| Formula | System | Theory | Remark | Result |
|---|---|---|---|---|
| non-crystalline In–Ga–Zn oxide with [In]:[Ga]:[Zn] = 2:1:2 | O atom (bonded to 2 In and 2 Zn at 1.98 to 2.23 Å), defect-free, quenched sample 2 | HSE06 on r²SCAN geometries | such values missed their lab check; a learned potential made the glass | ¹⁷O QCC (C_Q) -2.00 MHz |
| amorphous In-Ga-Zn oxide (In:Ga:Zn = 1:3:2) | O atom (bonded to 1 In, 1 Ga and 1 Zn; 3.59 Å from the defect) at interstitial H (charge -1; as a hydroxyl; nearest metals Ga at 2.4 Å, Ga at 2.5 Å, Ga at 2.5 Å, Ga at 2.7 Å and In at 3.3 Å) | HSE06 on r²SCAN geometries | such values missed their lab check; a learned potential made the glass; it may ionize in a larger cell; metals trap two of the electrons, and in HSE06 such forms are almost never as stable as charge +1 | ¹⁷O QCC (C_Q) -4.58 MHz |
| amorphous InGaZnO4 of low density (4.75 g/cm³) | O atom (bonded to 1 In and 2 Ga at 1.84 to 2.25 Å), defect-free, quenched sample 3 | r²SCAN with semicore states | such values missed their lab check; a learned potential made the glass | ¹⁷O QCC (C_Q) 5.25 MHz |
| non-crystalline In–Ga–Zn oxide with [In]:[Ga]:[Zn] = 1:1:2 | O atom (bonded to 1 In, 1 Ga and 2 Zn at 1.83 to 2.22 Å), defect-free, quenched sample 5 | LAK on r²SCAN geometries | such values missed their lab check; a learned potential made the glass | ¹⁷O QCC (C_Q) -2.80 MHz |
| non-crystalline In–Ga–Zn oxide with [In]:[Ga]:[Zn] = 4:2:3 | O atom (bonded to 2 In, 1 Ga and 1 Zn; to 1 In, 1 Ga and 1 Zn without the defect; 3.12 Å from the defect) at interstitial H (charge +1; as a hydroxyl; nearest metals Ga at 2.4 Å, Zn at 2.5 Å, In at 2.5 Å, Zn at 2.7 Å and In at 2.7 Å) | r2SCAN meta-GGA | such values missed their lab check; a learned potential made the glass | ¹⁷O QCC (C_Q) 4.71 MHz; η_Q 0.83 |
| amorphous-phase Ga2O3 | O atom (bonded to 3 Ga; 3.11 Å from the defect) at an O vacancy (charge 0; the missing O was bonded to 3 Ga; nearest metals Ga at 1.1 Å, Ga at 1.7 Å, Ga at 2.6 Å, Ga at 3.1 Å and Ga at 3.5 Å) | LAK on r²SCAN geometries | such values missed their lab check; a learned potential made the glass; the sign means little, as η is near 1 | ¹⁷O QCC (C_Q) 5.65 MHz |
| amorphous In-Zn-O with In:Zn = 1:3 | O atom (bonded to 2 In and 1 Zn; 3.19 Å from the defect) at interstitial H (charge +1; as a hydroxyl; nearest metals Zn at 2.4 Å, Zn at 2.5 Å, Zn at 2.6 Å, In at 2.7 Å and Zn at 2.8 Å) | LAK on r²SCAN geometries | such values missed their lab check; a learned potential made the glass; includes a lasting rearrangement of the glass; the sign means little, as η is near 1 | ¹⁷O QCC (C_Q) 3.59 MHz |
| amorphous In-Ga-O with In:Ga = 1:2 | O atom (bonded to 1 In and 2 Ga at 1.87 to 2.06 Å), defect-free, quenched sample 1 | LAK on r²SCAN geometries | such values missed their lab check; a learned potential made the glass | ¹⁷O QCC (C_Q) 4.24 MHz |
| non-crystalline In–Ga–Zn oxide with [In]:[Ga]:[Zn] = 3:1:1 | O atom (bonded to 1 In and 3 Zn; 2.67 Å from the defect) at an O vacancy (charge +2; the missing O was bonded to 1 In and 3 Zn; nearest metals Zn at 2.2 Å, Zn at 2.6 Å, In at 2.7 Å, Zn at 2.7 Å and Zn at 3.3 Å) | HSE06 on r²SCAN geometries | such values missed their lab check; a learned potential made the glass | ¹⁷O QCC (C_Q) 2.11 MHz |
| amorphous In-Zn-O with In:Zn = 2:1 | O atom (bonded to 2 In and 1 Zn; 3.57 Å from the defect) at an O vacancy holding one H (charge +1; as H on metal; the missing O was bonded to 4 In; nearest metals In at 2.1 Å, In at 2.2 Å, In at 2.6 Å, In at 3.0 Å and In at 3.5 Å) | HSE06 on r²SCAN geometries | such values missed their lab check; a learned potential made the glass | ¹⁷O QCC (C_Q) 5.48 MHz |
| amorphous In-Zn-O with In:Zn = 1:5 | O atom (bonded to 1 In and 3 Zn; 2.94 Å from the defect) (the lower in coupling of 2 such) at an O vacancy (charge 0; the missing O was bonded to 1 In and 4 Zn; nearest metals Zn at 1.7 Å, Zn at 1.7 Å, In at 2.3 Å, Zn at 2.3 Å and Zn at 2.4 Å) | HSE06 on r²SCAN geometries | such values missed their lab check; a learned potential made the glass; it may ionize in a larger cell | ¹⁷O QCC (C_Q) -2.74 MHz |
| non-crystalline In–Ga–Zn oxide with [In]:[Ga]:[Zn] = 5:1:6 | O atom (neighbours Ga at 1.82 Å (which has 4 O), Zn at 1.90 Å (4 O), In at 2.16 Å (5 O); 2.71 Å from the defect) at interstitial H (charge -1; as H on metal; nearest metals Zn at 1.7 Å, Zn at 1.7 Å, Ga at 2.8 Å, Zn at 3.0 Å and In at 3.1 Å) | LAK on r²SCAN geometries | such values missed their lab check; a learned potential made the glass; usually not the lowest form at this charge | ¹⁷O QCC (C_Q) -4.54 MHz; η_Q 0.81 |
| amorphous In-Ga-Zn oxide (In:Ga:Zn = 10:1:1) | O atom (bonded to 3 In; 3.22 Å from the defect) at an O vacancy holding one H (charge +1; as H on metal; the missing O was bonded to 3 In and 1 Zn; nearest metals In at 2.1 Å, In at 2.2 Å, Zn at 2.4 Å, In at 2.8 Å and In at 3.4 Å) | HSE06 on r²SCAN geometries | such values missed their lab check; a learned potential made the glass | ¹⁷O QCC (C_Q) -3.30 MHz |
| amorphous In-Zn-O with In:Zn = 5:1 | O atom (bonded to 4 In at 2.10 to 2.35 Å), defect-free, quenched sample 1 | r²SCAN with semicore states | such values missed their lab check; a learned potential made the glass | ¹⁷O QCC (C_Q) -3.04 MHz |
| non-crystalline In–Ga–Zn oxide with [In]:[Ga]:[Zn] = 1:3:6 | O atom (bonded to 4 Zn at 1.91 to 2.02 Å), defect-free, quenched sample 3 | LAK on r²SCAN geometries | such values missed their lab check; a learned potential made the glass | ¹⁷O QCC (C_Q) -1.73 MHz |
| non-crystalline In–Ga–Zn oxide with [In]:[Ga]:[Zn] = 2:3:1 | O atom (bonded to 1 Ga and 2 Zn; to 2 Ga and 1 Zn without the defect; 2.83 Å from the defect) at interstitial H (charge -1; as H on metal; nearest metals Ga at 1.5 Å, Ga at 1.9 Å, Ga at 3.1 Å, Ga at 3.6 Å and In at 3.8 Å) | LAK on r²SCAN geometries | such values missed their lab check; a learned potential made the glass; usually not the lowest form at this charge; includes a lasting rearrangement of the glass; the sign means little, as η is near 1 | ¹⁷O QCC (C_Q) -4.03 MHz |
| non-crystalline In–Ga–Zn oxide with [In]:[Ga]:[Zn] = 3:1:2 | O atom (bonded to 1 In, 2 Ga and 1 Zn at 1.86 to 2.19 Å), defect-free, quenched sample 1 | r²SCAN with semicore states | such values missed their lab check; a learned potential made the glass; the sign means little, as η is near 1 | ¹⁷O QCC (C_Q) -3.19 MHz |
| amorphous Ga-Zn-O with Ga:Zn = 1:5 | O atom (neighbours Zn at 1.93 Å (which has 4 O), Zn at 1.95 Å (3 O), Ga at 1.96 Å (4 O), Zn at 1.97 Å (4 O); 2.86 Å from the defect) at an O vacancy (charge +2; the missing O was bonded to 4 Zn; nearest metals Zn at 2.4 Å, Zn at 2.5 Å, Zn at 2.5 Å, Zn at 2.7 Å and Zn at 3.6 Å) | LAK on r²SCAN geometries | such values missed their lab check; a learned potential made the glass | ¹⁷O QCC (C_Q) 2.32 MHz; η_Q 0.40 |
| amorphous In-Ga-O with In:Ga = 1:5 | O atom (bonded to 3 In; 3.94 Å from the defect) at interstitial H (charge +1; as a hydroxyl; nearest metals Ga at 2.5 Å, Ga at 2.5 Å, Ga at 2.7 Å, Ga at 2.8 Å and Ga at 3.1 Å) | LAK on r²SCAN geometries | such values missed their lab check; a learned potential made the glass | ¹⁷O QCC (C_Q) 5.28 MHz |
| amorphous In-Zn-O with In:Zn = 1:1 | O atom (bonded to 1 In and 3 Zn; 3.57 Å from the defect) at an O vacancy holding one H (charge +1; as H on metal; the missing O was bonded to 1 In and 3 Zn; nearest metals Zn at 1.9 Å, Zn at 2.0 Å, Zn at 2.2 Å, In at 2.4 Å and Zn at 3.0 Å) | HSE06 on r²SCAN geometries | such values missed their lab check; a learned potential made the glass; the sign means little, as η is near 1 | ¹⁷O QCC (C_Q) -3.07 MHz |